| crystal | space group | system | functional | result |
|---|---|---|---|---|
| Ti₅C₂N₃ | C2/m | - | DFT (PBE) | mean atomic volume 10 Å³ per atom |
| GaTeCl | Pnnm | two-dimensional crystal, 1 monolayer | PET-OMat-S+D3(BJ) (machine-learned potential) | E_form -0.8 eV atom⁻¹ |
| Ni₃Al₂Sb₂ | Cm | (010) face, slab thickness = 9.8 Å | DFT (PBE) | density of states within about 0.2 eV of the Fermi energy 0.521 states/eV per atom |
| CaMnAsBi | I4̄m2 | Ni_Mn center, +3% biaxial strain in the (001) plane (indexed on the ordered cell), 1 in 10 | DFT (PBE) | unit-cell edge length a 4.465 Å; length of lattice vector c 20.17 Å; mean distance between the dopant and its 4 nearest neighbours 2.518 Å; per-atom volume change ΔV/V_0 -0.616 % |